Simulation summary

At the HSE06 on r²SCAN geometries level, substitutional O on the C site at the C-core vacancy-type Frank partial in SiC (carborundum) in #186 (4H, 1/4[0001] Burgers vector, ⟨11-20⟩ line, (0001) fault, lowest core configuration found, one defect per 12.3 Å of dislocation line) (remark: the same calculation in r2SCAN missed its lab check in Si) shows a defect–dislocation binding energy at midgap EF, q = +1 at the core and q = +2 in the bulk, positive for attraction of 2.12 eV, a binding energy to the dislocation in charge state +2 (positive = attractive) of 1.26 eV, a binding energy to the dislocation in charge state +1 (positive = attractive) of 2.67 eV and a binding energy to the dislocation in charge state 0 (positive = attractive) of 3.41 eV. According to PBE0-D3(BJ)/SMD//B3LYP-D4, aqueous In-N scission with HCl as the etching species (In(OH)₂(H₂O)-NHIn(OH)₂(H₂O) cluster for InN) (with 3 extra waters treated explicitly, 1 mol L⁻¹ preassembled etchant, metal first coordinates the incoming group) (remark: this method missed its lab check; includes the metal's uptake of water; the metal may hold too few waters; forms with a further bridge, which can be much lower, were left out) has a Gibbs free energy of the reactant complex relative to the separated reactants at 25 °C of -77.8 kJ/mol, a ΔG of TS1 for In-Cl bond formation at 25 °C with respect to the separate reactants of -61.5 kJ/mol, a ΔG(separated reactants → intermediate) at 25 °C, with the bond still intact and a new ligand other than water on the metal of -95.3 kJ/mol, a ΔG(separated reactants → TS2) for In–N bond cleavage with transfer of hydrogen at 25 °C of -40.4 kJ/mol and a ΔGPC relative to isolated reactants (T = 25 °C) of -107.5 kJ/mol. At the BEEF-vdW on rev-vdW-DF2 geometries level, an ordered monolayer of the thiol C11H22S (R-SH → RS* + ½ H2, R = undec-10-enyl) on bare Al(111) (4.15 molecules per nm², 2 per cell) (remark: not checked against measurements) shows a bare-substrate work function of 4.27 eV. At the harmonic transition-state theory on r²SCAN+rVV10//rev-vdW-DF2 level, the reaction NiCp(NO)* → Ni(NO)* + (Cp)* on Al/Ni-terminated NiAl(110) precovered with 2.1 CH3CH(CH2)CH3 per nm² (lateral cell area: 0.94 nm²) (remark: the same calculation in rev-vdW-DF2 missed its lab check on clean surfaces' barriers; a lower path may have been missed; DFT didn't follow the whole path; may be too fast, as any rise to the separated fragments isn't counted) shows a lg(k_fwd/s⁻¹) at 200 °C of -12.5, a lg(k_fwd/s⁻¹) at 300 °C of -7.9, a lg(k_fwd/s⁻¹) at 400 °C of -4.7 and a log10 of the reactive uptake coefficient at 300 °C, excluding site blocking by the layer of -1.2. According to BEEF-vdW on rev-vdW-DF2 geometries, an ordered monolayer of the phosphonic acid C10H6F17O3P (R-PO(OH)2 → RPO3H* + ½ H2, R = 1H,1H,2H,2H-perfluorodecyl) on pristine Ta-terminated θ-TaN (0001) surface (remark: not checked against measurements; the uncoated surface has a lower, rebuilt form; a small difference, which magnifies errors; at one density or more, a packing that reacted further is lower, so the layer may not last) has a differential reaction energy per molecule from 2.69 to 3.36 molecules/nm² (negative = favorable) of -2.9 eV. According to ωB97M-V//r²SCAN+rVV10, the reaction N-H* + Ga(NMe2)3 → N-Ga(NMe2)2* + HNMe2 (first ligand exchange) on GaN(101̄0) with NH₂ on every surface Ga and H on every surface N, one per atom (lateral cell area of 0.99 nm²) (remark: not checked against measurements) has an adsorption energy before reaction, E(adsorbed) − E(separated) of -1.37 eV, an overall reaction energy, from separated reactants to separated products of 0.56 eV, an E_rxn at the most stable site found (separated products vs. separated reactants) of -1.25 eV, an E_rxn with the gaseous product still adsorbed, relative to the separated reactants of -0.80 eV and a desorption energy E_des (gaseous product) of 1.35 eV. According to HISS, N_C in diamond (carbon) (total magnetic moment 0 μB for q = +1 and 1 μB for q = 0) (remark: the carrier changes its orbital on the way; such barriers missed their lab check, and real ones can be far lower) has a Marcus-theory energy barrier to electron capture, initial charge +1 of 0.06 eV. According to r²SCAN with a full core hole, an O atom (neighbours Ga at 1.83 Å (which has 4 O), Zn at 1.97 Å (4 O), Zn at 2.07 Å (4 O), Zn at 2.31 Å (4 O)) in amorphous Ga-Zn oxide (Ga:Zn = 1:1) (defect-free, quenched sample 3, 1 eV broadening, energy scale calibrated to ZnO's measured peak) (remark: not checked against measurements; a learned potential made the glass) has a σ_peak (O K-edge absorption, 1st of 3 peaks) of 0.85 Mb, a cross section at the 2nd of 3 maxima in the O K-edge NEXAFS of 1.30 Mb and an absolute height of the 3rd of 3 oxygen K-edge absorption peaks of 0.35 Mb.